Computed values

Sc5CSe4 (space group I4/m), neutral Sc vacancy (6-fold site), 30-atom simulation cell, with respect to the elemental phases by r²SCAN+rVV10 → formation energy 2.02 eV
calcium scandium selenide CaScSe2 (space group P4/nmm), neutral C at an interstitial site, 32-atom simulation cell, with respect to the elemental phases by DFT (r2SCAN) → formation energy 2.08 eV
intermetallic YHfCu10 (space group Pmmm), neutral Hf-on-Cu antisite (site 3 of 5), 24-atom simulation cell, with respect to the elemental phases by DFT (r2SCAN) → formation energy 0.94 eV
In6NP2As3 (space group P1), neutral P vacancy (site 2 of 2), 24-atom simulation cell, with respect to the elemental phases by DFT-LDA (remark: doubtful: it includes the strain energy of another functional's geometry) → formation energy 2.16 eV